Within DD-PBE0 on HSE06 geometries, C on N's site next to P on Si's site in beta-Si3N4 (space group P63/m) (charge -1, spin 1/2, on the N site with 3 Si at a mean 1.74 Å, about Cs symmetry, nucleus: Si with 4 N at 1.74 to 1.77 Å, 3.02 Å from the atom with the most spin) (remark: this charge is never the stable one) is found to have a net spin on the atom (in its Voronoi cell) of 0.008 electrons. A N vacancy defect in sinoite (Si2N2O) (charge +2, spin 1/2, about C1 symmetry, nucleus: Si with 1 O at 1.59 Å and 2 N at 1.69 to 1.70 Å, with the most spin) was studied in HSE06 (remark: this charge is never the stable one), where its net spin on the atom (in its Voronoi cell) equals 0.357 electrons, its net s spin on the atom (in its PAW sphere) equals 0.028 electrons, its net p spin on the atom (in its PAW sphere) equals 0.079 electrons and its net d spin on the atom (in its PAW sphere) equals 0.017 electrons. A C vacancy defect in 3C-SiC (space group F-43m, cubic) (3C polytype, charge +1, spin 1/2, about Cs symmetry, nucleus: Si with 3 C at 1.86 to 1.90 Å, with the most spin) was studied in r2SCAN on HSE06 geometries, where its net spin on the atom (in its Voronoi cell) equals 0.165 electrons. Ru in an interstitial position in monoclinic HfO2 (charge +1, spin 1/2, about Ci symmetry, nucleus: Ru with 4 O at 2.06 to 2.07 Å and 2 Hf at 2.52 Å, part of the defect and with the most spin) was studied in r2SCAN on HSE06 geometries, where its net spin on the atom (in its Voronoi cell) equals 0.845 electrons.